Calculated properties

Q: What does HSE give for RbKBr2 (Fm-3m) (on the lattice of RbKCl2)?
A: The calculated direct gap E$_{g}$,dir is 5.942 eV.

Task: estimate the GGA-PBEsol result for Cs$_{2}$MgH$_{4}$ (I4/mmm, tetragonal) (-0.8% uniaxial deformation along [100]) (remark: doubtful: the cell may not be fully relaxed; without LO-TO splitting).
Answer: highest Γ-point phonon frequency 1026 cm-1

Task: estimate the MACE-MPA-0 (machine-learned potential) result for Ba$_{2}$Y$_{2}$Ag$_{2}$SeS$_{5}$ (Cm, monoclinic) (remark: without LO-TO splitting).
Answer: highest Γ-point phonon frequency 261 cm-1

Q: What does r²SCAN-L give for Mg$_{2}$Cd$_{4}$S$_{3}$Se$_{3}$ (P3m1, trigonal) (at 1.5 GPa)?
A: The calculated E$_{g}$ is 1.41 eV.

Q: What does EAM (force field) give for TiCu$_{3}$ (P4/mmm, tetragonal) (remark: doubtful: it relaxed to a cell whose proportions differ from the given one's by over 8%)?
A: The modulus of rigidity (Hill average) is 28.14 GPa, the modulus of elasticity (Hill average) is 74.73 GPa, the highest Gamma-point phonon wavenumber of the calculated cell is 294.1 cm-1 and the Poisson's ratio (Voigt–Reuss–Hill average) is 0.328.

Q: What does r²SCAN give for Ti2FeIr2PtAl2 (P-4m2)?
A: The ΔE$_{f}$ is -0.91 eV per atom.

Q: What does r²SCAN+SOC give for Hf$_{2}$ZrTiSi$_{2}$ (Fmm2, orthorhombic)?
A: The ΔE$_{f}$ is -0.75 eV per atom.

Q: What does r²SCAN give for Sr4SbAs (P4/mmm)?
A: The cell length a is 5.383 angstrom, the unit-cell edge length c is 7.655 angstrom, the density ρ is 4.096 g cm⁻³ and the mean NN distance is 3.265 angstrom.

Q: What does PET-OMat-S (machine-learned potential) give for 3C-germanium carbide?
A: The mean κ$_{lat}$ (T = 300 K) is 222.2 W/(m K) and the κ$_{l}$,avg (300 K, no isotope scattering) is 773.8 W/(m K).

Task: estimate the r²SCAN result for Au$_{2}$MgZn (P4/mmm, tetragonal) (using the Au$_{2}$AgZn cell parameters) (remark: without LO-TO splitting).
Answer: highest Γ-point phonon frequency 234 cm-1

Task: estimate the TM result for ScAgCd2 (Fm-3m) (+0.8% biaxial strain in the (111) plane).
Answer: volume per atom 19.5 Å3/atom

Task: estimate the r²SCAN+rVV10 result for Sn$_{2}$BiNbO$_{6}$ (R3, rhombohedral).
Answer: cell length a 5.544 angstrom, unit-cell edge length c 19.83 angstrom, density ρ 5.996 g cm⁻³ and mean NN distance 2.061 angstrom